Crystal  Symmetry  Functional  Largest lasting magnetic moment of any d shell in the paramagnetic regime [Bohr magnetons]  max. d-shell μ_inst [Bohr magnetons]  Mass enhancement m*/m
NiCu2Al3  P-3m1  PBEsol+DMFT  0.017  0.919  1.037
Hf4RhZn  P4/mmm  PBEsol+DMFT  0.064  1.219  1.024